First-principles data

r2SCAN+rVV10 run on monoclinic calcium selenite [P2_1/c, monoclinic] finished: K0 = 29 GPa
DFT (r2SCAN) run on CrPd9Ga2 [P4/mmm] finished: K0 = 173 GPa